Q: What does r2SCAN give for a Ga atom (bonded to 3 O and 1 H; to 4 O without the defect; 1.58 Å from the defect) at an O vacancy holding one H (charge +1; as H on metal; the missing O was bonded to 1 Ga and 2 Zn; nearest metals Ga at 1.6 Å, Zn at 2.0 Å, Zn at 2.1 Å, Zn at 3.4 Å and Ga at 3.6 Å) in amorphous InGaZnO4 of low density (5.24 g/cm³) (remark: not checked against measurements; a learned potential made the glass; without the cell's charged background, about 0.2 eV higher per unit of positive charge; with the core hole its sign may differ)?
A: The initial-state Ga 1s core-level shift (CLS) from the mean Ga binding energy in the defect-free film is -0.04 eV and the ΔEB(Ga 1s, initial state) with respect to the same site in the defect-free cell is 0.70 eV.